Q: What does PBEsol+DMFT give for the Ir8Rh2Co (001) surface (space group C2/m) (5.8 Å thick layer)?
A: The largest lasting moment of a d shell in the paramagnet is 0.711 μB, the largest instantaneous moment of a d shell is 1.621 μB and the mass enhancement of the quasiparticles is 1.191.

Task: estimate the PBEsol result for the (010) surface of YHfNi2Al4 (space group Amm2) (10.1 Å film).
Answer: surface energy 1.95 J/m2